Simulation summary

alpha-alumina, H_i–V_Al pair, charge -2, atom: Al with 6 O at 1.84 to 1.98 Å, 2.5 Å from the defect
functional: PBEsol ΔSCF on r²SCAN geometries
remark: such values missed their lab check, which had only other elements
Al 2p binding energy shift with respect to the pristine bulk: -1.37 eV

wurtzite aluminum nitride, H_i–Ge_Al pair, charge 0, atom: Al with 1 H at 1.80 Å and 4 N at 1.90 to 1.95 Å, 1.8 Å from the defect
functional: r²SCAN ΔSCF
remark: such values missed their lab check, which had only other elements
Al 2p binding energy shift with respect to the pristine bulk: -0.03 eV
initial-state Al 2p binding-energy shift with respect to the pristine crystal: 0.06 eV
final-state relaxation contribution to the Al 2p BE shift from the perfect-lattice value: -0.09 eV